First-principles data

When Ru diffusing along the Σ11 (113)[1-10] STGB of fcc Cu is calculated with GGA-PBEsol (remark: the same calculation in r2SCAN missed its lab check), the segregation energy from its most stable site in bulk Cu (negative if bound) is 0.00 eV.